{"formula": "delta-Ni2Al3", "sg": "P-3m1", "xc": "PET-OMat-S (machine-learned potential)", "volume per atom [Å³ per atom]": 13.8}
{"formula": "Pb3PdO4", "sg": "I4/mmm", "xc": "WC", "volume per atom [Å³ per atom]": 16.0}
{"formula": "Zr3MoRu2Si3", "sg": "Amm2", "xc": "MACE-MPA-0 (machine-learned potential)", "volume per atom [Å³ per atom]": 16.3}
{"formula": "Co3Ag", "sg": "P-6m2", "xc": "EAM (force field)", "volume per atom [Å³ per atom]": 12.8}
{"formula": "NdO2 (neodymium dioxide)", "sg": "C2/m", "xc": "r2SCAN meta-GGA", "volume per atom [Å³ per atom]": 14.3}
{"formula": "Ba2SrCaS4", "sg": "Cmmm", "xc": "r2SCAN meta-GGA", "volume per atom [Å³ per atom]": 29.6}
{"formula": "ZrRhGa", "sg": "Amm2", "xc": "r2SCAN meta-GGA", "volume per atom [Å³ per atom]": 16.8}
{"formula": "Sr4Pb4S4Te3Se", "sg": "R3m", "xc": "HSE06 hybrid DFT", "volume per atom [Å³ per atom]": 30.9}